First-principles data

* monoclinic C12H10O4PbS2 in C2/c, #15: r2SCAN+rVV10 shifted to the HSE06 gap long-wavelength index of refraction 2.06, electronic contribution to the dielectric constant 4.26, optical constant n at 589 nm 2.28, Δn (long-wavelength limit) 0.493, refractive-index anisotropy at 589 nm 0.814, direct absorption edge (α = 1 μm⁻¹) 2.53 eV
* Cs2Pd(NO2)2Cl2 in P-1: r2SCAN shifted to the HSE06 gap long-wavelength index of refraction 1.70, electronic contribution to the dielectric constant 2.88, optical constant n at 589 nm 1.74, Δn (long-wavelength limit) 0.175, refractive-index anisotropy at 589 nm 0.224, Abbe number Vd 20
* rhombohedral InHgPSe in R3m, #160: r2SCAN+rVV10 shifted to the HSE06 gap long-wavelength index of refraction 3.16, electronic contribution to the dielectric constant 9.97, optical constant n at 589 nm 3.34, Δn (long-wavelength limit) 0.088, refractive-index anisotropy at 589 nm 0.192, direct absorption edge (α = 1 μm⁻¹) 0.69 eV
* NaYPaS4 in Imma: r2SCAN+rVV10 shifted to the HSE06 gap long-wavelength index of refraction 2.16, electronic contribution to the dielectric constant 4.67, optical constant n at 589 nm 2.25, Δn (long-wavelength limit) 0.063, refractive-index anisotropy at 589 nm 0.336, direct absorption edge (α = 1 μm⁻¹) 1.79 eV